DFT results

Q: What does r2SCAN molecular dynamics give for the recoil ejection of SiF from the surface of initially clean Si(100)-p(2×2) (asymmetric dimers) with 1.7 F/nm² added (SiF group with 3 Si–Si bonds to the solid and its Si at 1.51 Å below the outermost atom, launched as a whole with 8.285 eV along the outward normal, 1.18 nm² surface cell, T = 0 K, single trajectory)?
A: The local moment μ(SiF) (within atomic spheres, t = 9.08 fs) is 0.00 Bohr magnetons, the local moment μ(SiF) (within atomic spheres, t = 19.01 fs) is 0.00 Bohr magnetons, the local moment μ(SiF) (within atomic spheres, t = 30.87 fs) is 0.19 Bohr magnetons, the local moment μ(SiF) (within atomic spheres, t = 45.36 fs) is 0.15 Bohr magnetons, the local moment μ(SiF) (within atomic spheres, t = 61.03 fs) is 0.11 Bohr magnetons and the local moment μ(SiF) (within atomic spheres, t = 80.77 fs) is 0.18 Bohr magnetons.